Simulation summary

compound  space group  case  functional  remark  result
InB2PAs2  P3m1  -  LDA  -  volume 16.6 Å³ per atom
monoclinic AlIn5P6  Pm, monoclinic  -  PET-MAD-S 1.6+D3(BJ) (machine-learned potential)  -  formation energy per atom -0.41 eV atom⁻¹
orthorhombic Ba2O6SnTi  Pmm2, orthorhombic  +1.5% biaxial strain in the (001) plane  rigid-ion Morse (force field)  doubtful  volume 13.7 Å³ per atom
monoclinic GaIn2N4Y  Pm, monoclinic  +1% uniaxial strain along [001]  TASK  -  computed energy gap 1.53 eV
trigonal PtSSe  P3m1, trigonal  P3m1 order with 38% unlike pairs  PBE+D3(BJ)  -  volume 19.7 Å³ per atom
trigonal Ge7Pb3Sn2  P3m1, trigonal  -  PBE  -  ρ_calc 6.200 g/cc; mean NN distance 2.654 Å; a-axis length 4.386 Å; length of lattice vector c 21.98 Å; average of the 4 shortest interatomic distances from the Pb site 2.823 Å
CuZr  Pm-3m  +3% biaxial strain in the (111) plane, other dimensions held  EAM (force field)  -  lowest zone-center optical phonon frequency (negative if imaginary) 186.0 1/cm
tetragonal BST50  P4mm, tetragonal  -  PBEsol  -  a-axis length 3.929 Å; length of lattice vector c 7.944 Å; ρ_calc 5.642 g/cc; mean NN distance 2.079 Å; min. Sr–1NN distance 2.688 Å; distance from Sr to its farthest first-shell neighbor 2.805 Å
InSc2N3  P-3m1  -  PBE  -  volume 12.0 Å³ per atom
hexagonal zinc silicon nitride  P-6m2, hexagonal  -  LDA  -  C44 10.14 GPa
rhombohedral GaGe2ScTe5  R3m, rhombohedral  -  rev-vdW-DF2  -  ρ_calc 5.875 g/cc; mean NN distance 2.827 Å; a-axis length 4.096 Å; average of the 6 shortest interatomic distances from the Sc site 2.925 Å
orthorhombic GeHf2O8Sn  Immm, orthorhombic  +1% biaxial strain in the (100) plane  PBEsol  -  energy relative to the unstrained structure 2.577 meV per atom; average of the two in-plane principal stresses (tension taken as positive) 3.470 GPa